Calculated properties

r2SCAN+rVV10 gives Cr₃HfV₂Te₆ (P-31m, No. 162) a formation energy of -0.5 eV/atom.
r²SCAN gives dithulium trisulfide (Tm₂S₃) (Pnma, No. 62) a formation energy of -2.4 eV/atom.